HSE06+D3 predicts that RuO4 in C2/c (-1% biaxial strain in the (001) plane) has a calculated smallest valence-to-conduction band gap at the same k-point of 3.916 eV, a ΔE vs. the undeformed cell of 0.529 meV per atom and a mean biaxial stress (tension positive) of -0.235 GPa.